Calculated properties

HSE06 gives In2GaSb3 in P3m1 a theoretical ε(lowest unoccupied) − ε(highest occupied) of 0.000 eV.

HSE06 gives Hf6MnAs2 in P-62m a DOS near EF (about ±0.4 eV) of 0.413 states/eV per atom, a near-EF spin polarization of -6.24 % and a maximum site-projected spin moment of 2.940 μ_B.

LDA gives Va_Te^{0} (next to 4 Cd and 2 Mg) in ordered Mg0.5Cd0.5Te in C2/m, no. 12 (48-atom cell, from the pure elements) (remark: doubtful: it includes the strain energy of another functional's geometry) a formation energy E_f of 0.84 eV.

BEEF-vdW predicts that Mg substituting for Zr in ZrS in P4/nmm (12.5% Mg) has a DOS near EF (about ±0.4 eV) of 0.548 states/eV per atom.

r2SCAN gives Ge substituting for Sb in NaBeSb in P63/mmc (1 in 8) (remark: doubtful) a substitution energy of 1.38 eV.

revTPSS predicts that Au2InMg4 in R-3m, no. 166 has a DOS near EF (about ±0.4 eV) of 0.324 states/eV per atom.

SOGGA gives Sb_In^{0} (site 1 of 4) in ordered InAs0.25Sb0.75 in Pm, no. 6 (32-atom cell, from the pure elements) (remark: doubtful: it includes the strain energy of another functional's geometry) a formation energy E_f of 1.15 eV.

rev-vdW-DF2 predicts that NbPt2Se3Te3 in Cm, no. 8 has a ΔHf of -0.36 eV/atom.

PBEsol gives MnFe2Co2 in P-1 a crystal density of 8.631 g/cm³, a mean nearest-neighbour (NN) spacing of 2.408 Å, a length of lattice vector a of 4.637 Å, a unit-cell parameter b of 4.655 Å, a unit-cell edge length c of 6.106 Å and an average distance d_avg from Fe to the 8 nearest atoms of 2.421 Å.

r2SCAN+SOC gives Hf_Ta in MoTaW2 in P4/mmm, no. 123 (1 in 8) (remark: doubtful: it includes the strain energy of another functional's geometry) a substitution energy of 0.55 eV.

r2SCAN gives the (0001) surface of Ca2Pd6Si in R-3m, no. 166 (5.0 Å film) a surface energy per unit area of 1.13 J/m^2.

HSE06 gives CuHg2GaS4 in I-42m a theoretical band gap of 1.05 eV.

HSE06 predicts that the (100) surface of LuO3V in Pnma, no. 62 (8.3 Å film) has a net magnetic moment μ of 0.40 μ_B/atom.

GFN1-xTB (tight binding) predicts that Al4As2NP in I-42m, no. 121 has a C44 of 39.94 GPa, a Γ-point frequency of the computational cell's topmost phonon branch of 442.2 1/cm, a polycrystalline Poisson's ratio ν (Hill average) of 0.305, a Vickers hardness (empirical model) of 4.968 GPa, a longitudinal wave velocity of the polycrystalline aggregate of 5.900 km/s and a polycrystalline transverse sound velocity of 3.127 km/s.

PBEsol gives Ti4CuNi7Al4 in P-43m a 589 nm reflectivity of 48.04 %, a real refractive index (589 nm) of 3.559, an extinction coefficient k at 589 nm of 2.571, a real refractive index (193 nm) of 1.481 and an extinction coefficient k at 193 nm of 2.034.

HSE06 predicts that Sb substituting for Pb (site 2 of 3) in Pb4SSe3 in Imm2 (1 in 16) has a theoretical maximum bandgap in the neighbourhood of the Fermi energy of 0.459 eV and a theoretical ε(lowest unoccupied) − ε(highest occupied) of 0.000 eV.

rSCAN gives Re substituting for Ge in β-Ge3N4 in P63/m (1 in 18) a theoretical maximum bandgap in the neighbourhood of the Fermi energy of 1.536 eV and a theoretical ε(lowest unoccupied) − ε(highest occupied) of 0.535 eV.

r2SCAN gives the (11-20) surface of CrInO2 in R-3m, no. 166 (6.0 Å film) a net magnetic moment μ of 0.75 μ_B/atom.

OFR2 predicts that Br_Se in Ag2BaSe2SiTe2 in Fmm2, no. 42 (1 in 8) (remark: doubtful: it includes the strain energy of another functional's geometry) has a substitution energy of 0.45 eV.

r2SCAN-L gives FePd2Se2 in Ibam, no. 72 a DOS near EF (about ±0.4 eV) of 0.515 states/eV per atom, a near-EF spin polarization of -10.66 % and a maximum site-projected spin moment of 0.853 μ_B.

HISS+SOC gives the (100) surface of ordered InP0.6Sb0.4 in C2, no. 5 (19.4 Å film) an electron affinity χ of 3.31 eV.

BEEF-vdW gives the (10-10) surface of Ti3Ni3Ge2Si in P-62m (21.3 Å film) a vacuum work function of 3.92 eV.

r2SCAN gives a (001) film of RuInO4 (about 8 Å thick (on the ordered crystal's own axes)) (remark: not the ground state; doubtful) an IP of 5.86 eV.

rev-vdW-DF2 gives Al_As in AsS2Sb2 in C2/m, no. 12 (1 in 6) (remark: doubtful: it includes the strain energy of another functional's geometry) a substitution energy of 0.52 eV.

WC predicts that the (11-20) surface of MgPbSe3Sn in P3m1, no. 156 (8.3 Å film) has an IP of 4.82 eV.

TM gives Pb_Ca in Ca2O4Sn in Pbam, no. 55 (1 in 8) (remark: doubtful: it includes the strain energy of another functional's geometry) a substitution energy of 4.47 eV.

PBEsol+DMFT predicts that Co2NiAl in P4/mmm has a largest long-lived d-shell local moment in the paramagnetic state of 0.718 μ_B and a largest instantaneous d-shell magnetic moment of 1.541 μ_B.

r2SCAN gives the (10-10) surface of FeNi2 in P-62m, no. 189 (11.7 Å film) a DOS near EF (about ±0.2 eV) of 0.907 states/eV per atom, a near-EF spin polarization of -68.98 % and a maximum site-projected spin moment of 3.082 μ_B.

TASK predicts that DyAgPb in P63mc has a net magnetic moment μ of 1.62 μ_B/atom.

r2SCAN predicts that the (110) surface of MoTi5Zn4 in P4/mmm, no. 123 (4.5 Å film) has a vacuum work function of 4.37 eV.

PBEsol gives Zn_Cu in CuGdO3 in R-3c, no. 167 (1 in 8) a DOS near EF (about ±0.4 eV) of 0.273 states/eV per atom, a near-EF spin polarization of -3.50 %, a total spin magnetic moment of the cell of 55.3 μ_B and a maximum site-projected spin moment of 6.860 μ_B.

r2SCAN+D3(BJ) gives GeGaBiSe in P3m1 a theoretical band gap of 0.43 eV.